DFT results

* ZnBi2MnO6 (R3), neutral vacant O site (3-fold site), 30-atom cell, from the pure elements: r²SCAN+rVV10 (remark: doubtful: it includes the strain energy of another functional's geometry) defect formation energy 3.78 eV
* lead telluride (PbTe), (11-20) slab, about 11 Å thick: HISS theoretical band gap 0.23 eV